InSb2Te4, sheet, two layers, turned 180°, Te over Te
functional: LDA
remark: doubtful
density of states within about 0.2 eV of the Fermi level: 0.518 states/eV per atom